Calculated properties

Task: estimate the DFT (r2SCAN) result for barium pernitride (space group I4/mmm) (fixed SrN₂ cell).
Answer: calculated electronic band gap 0.00 eV